Calculated properties

Pd5PtGa2 (space group Pbam, No. 55) by r2SCAN meta-GGA -> mean Bader charge (Pd) -0.20 e, mean Bader charge (Pt) -0.53 e, mean Bader charge (Ga) 0.76 e
Pd7Te3 (space group C2/m) by r2SCAN meta-GGA -> mean Bader charge (Pd) -0.12 e, mean Bader charge (Te) 0.27 e
BaSrLaBiO6 (space group Pc, No. 7) by r2SCAN meta-GGA -> mean Bader charge (Ba) 1.58 e, mean Bader charge (Sr) 1.59 e, mean Bader charge (La) 2.15 e, mean Bader charge (Bi) 2.55 e, mean Bader charge (O) -1.31 e
ordered CrBr0.5Cl1.5 (space group Pm, No. 6) by r2SCAN+U+rVV10 -> mean Bader charge (Cr) 1.34 e, mean Bader charge (Br) -0.61 e, mean Bader charge (Cl) -0.69 e
Hf5Co2Au (space group I4/mcm, No. 140) by r2SCAN meta-GGA -> mean Bader charge (Hf) 1.25 e, mean Bader charge (Co) -1.96 e, mean Bader charge (Au) -2.31 e
Ca3Ir2Zn9 (space group Immm, No. 71) by r2SCAN meta-GGA -> mean Bader charge (Ca) 1.38 e, mean Bader charge (Ir) -1.25 e, mean Bader charge (Zn) -0.18 e
Ca3La3Pd4 (space group Amm2, No. 38) by r2SCAN meta-GGA -> mean Bader charge (La) 1.22 e, mean Bader charge (Pd) -1.69 e
Ca8AuSb5 (space group I-4, No. 82) by r2SCAN+rVV10 -> mean Bader charge (Ca) 1.39 e, mean Bader charge (Au) -1.17 e, mean Bader charge (Sb) -1.99 e
ScZr2Ni4Ge4 (space group Immm, No. 71) by r2SCAN meta-GGA -> mean Bader charge (Sc) 1.55 e, mean Bader charge (Zr) 1.62 e, mean Bader charge (Ni) -0.42 e, mean Bader charge (Ge) -0.78 e
TiNi5Si (space group P4/mmm, No. 123) by r2SCAN meta-GGA -> mean Bader charge (Ti) 1.47 e, mean Bader charge (Ni) -0.41 e, mean Bader charge (Si) 0.61 e
TlDyCdCl6 (space group P-31c, No. 163) by r2SCAN+rVV10 -> mean Bader charge (Tl) 0.80 e, mean Bader charge (Dy) 2.13 e, mean Bader charge (Cd) 1.23 e, mean Bader charge (Cl) -0.69 e
HoPtGe (space group Pnma, No. 62) by r2SCAN meta-GGA -> mean Bader charge (Ho) 1.69 e, mean Bader charge (Pt) -1.50 e, mean Bader charge (Ge) -0.19 e
Ca2Pt3AlSi4 (space group P-4m2) by r2SCAN meta-GGA -> mean Bader charge (Ca) 1.41 e, mean Bader charge (Pt) -1.97 e, mean Bader charge (Al) 1.83 e, mean Bader charge (Si) 0.31 e
AgPtRhO4 (space group Imma, No. 74) by r2SCAN meta-GGA -> mean Bader charge (Ag) 0.73 e, mean Bader charge (Pt) 1.53 e, mean Bader charge (Rh) 1.36 e, mean Bader charge (O) -0.90 e
Na2Tl2MnO6 (space group C2/m, No. 12) by r2SCAN meta-GGA -> mean Bader charge (Na) 0.88 e, mean Bader charge (Tl) 1.53 e, mean Bader charge (Mn) 1.98 e, mean Bader charge (O) -1.13 e
AgHg2AlTe4 (space group I-42m) by r2SCAN+rVV10 -> mean Bader charge (Ag) 0.16 e, mean Bader charge (Hg) 0.18 e, mean Bader charge (Al) 1.98 e, mean Bader charge (Te) -0.62 e